Calculated properties

strontium scandium iridium oxide (Sr3ScIrO6) [R-3c], at a temperature of 600 K | r²SCAN | median free path (heat carriers) 11 nm | median speed (heat carriers) 3.0 km/s | median lifetime (heat carriers) 3.4 ps
GePO3F [P21/c] | r²SCAN+rVV10 | isochoric specific heat at 298 K 0.600 J/(g K)